First-principles data

ordered Ag2BeSn0.125Si0.875Te4 (I-4, no. 82); PBE0; band gap by PBE0: 2.15 eV
VNb31Mg16O96 (P1, no. 1); PBE0; band gap by PBE0: 4.95 eV
K2HfBr6 (Fm-3m); PBE0; band gap by PBE0: 4.94 eV
K2BaBr6 (P-1); PBE0; band gap by PBE0: 3.74 eV